DFT results

Task: estimate the DFT (PBEsol) result for ZnTiBr₆ (R3̄).
Answer: m_h* (harmonic average over directions) 0.585 m0

Task: estimate the DFT (r2SCAN) result for Ag2Cu3CoSn2 (Pm) (at 2 GPa).
Answer: lattice parameter along the a axis 4.634 Å, lattice parameter b 4.398 Å, c lattice constant 5.925 Å, crystallographic density D_x 9.663 g/cm^3, average nearest-neighbour interatomic distance 2.635 Å and minimum first-shell distance around Ag 2.641 Å